First-principles data

tetragonal Pb4FeRuTa2O12 (space group I4/mmm), uniaxial strain ε = -2% along [100] by MACE-MPA-0 (machine-learned potential) => energy difference ΔE with respect to the unstrained lattice 2.952 meV/atom, uniaxial stress (tension positive) -3.552 GPa
trigonal Cd3Zn3S4Se2 (space group P3m1), biaxially strained by -2% in the (0001) plane by PET-MAD-S 1.6 (machine-learned potential) => energy difference ΔE with respect to the unstrained lattice 6.222 meV/atom, mean biaxial stress (tension positive) -2.172 GPa